rev-vdW-DF2 gives BaSrGe3 (C2/c) a density of states within about 0.4 eV of the Fermi level of 0.481 states/eV per atom.
SG4 predicts that V2GaC (P63/mmc) has a density of states within about 0.4 eV of the Fermi level of 0.575 states/eV per atom.
r2SCAN predicts that Y2RhSi2 (C2/m) has a density of states within about 0.4 eV of the Fermi level of 0.586 states/eV per atom.
SCAN+rVV10 predicts that V13Mo3 (Amm2) has a density of states within about 0.4 eV of the Fermi level of 1.330 states/eV per atom.
HSE06 gives a chlorine-for-oxygen substitution (Cl_O) in HfZr3O (R-3m) (1 of 7 replaced) a density of states within about 0.4 eV of the Fermi level of 0.540 states/eV per atom.
PBEsol gives a neutral strontium antisite on the platinum site (Sr_Pt) (12-fold site) in SrPt3P (Pm) (30 atoms/cell) a density of states within about 0.4 eV of the Fermi level of 0.436 states/eV per atom.
r2SCAN gives an aluminum-for-germanium substitution (Al_Ge) in SrAuCuGe2 (I-4m2) (1 of 10 replaced) a density of states within about 0.4 eV of the Fermi level of 0.325 states/eV per atom.
HISS predicts that a magnesium-for-strontium substitution (Mg_Sr) in Sr2PdAg (P4/mmm) (1 of 16 replaced) has a density of states within about 0.4 eV of the Fermi level of 0.375 states/eV per atom.
vdW-DF2 gives YCuAl (P-62m) a density of states within about 0.4 eV of the Fermi level of 0.563 states/eV per atom.
AM05 gives Ta substituting for Nb in Hf2NbSb (P4/mmm) (1 in 8) a density of states within about 0.4 eV of the Fermi level of 0.686 states/eV per atom.
HSE06 predicts that SrNiCuGa (R3m) has a density of states within about 0.4 eV of the Fermi level of 0.411 states/eV per atom.
r2SCAN+SOC predicts that a hafnium-for-yttrium substitution (Hf_Y) in MgY2Rh4P3 (C222) (1 of 6 replaced) has a density of states within about 0.4 eV of the Fermi level of 0.419 states/eV per atom.